Simulation summary

Compound & Space group & Case & Method & Remark & Photon energy at which the absorption coefficient reaches 1 μm⁻¹ [eV] \\
\hline
elpasolite Cs₂KAlF₆ & - & gap: HSE06, wavelength: 193, thickness: 500 & r²SCAN with independent particles and HSE06's gap, where absorption reaches 1 per μm & - & 9.51 \\
LaAgCdP2 & P3m1 & gap: HSE06, wavelength: 589, thickness: 500 & r²SCAN with independent particles and HSE06's gap, where absorption reaches 1 per μm & by direct transitions alone, 0.44 eV above the indirect gap & 1.61 \\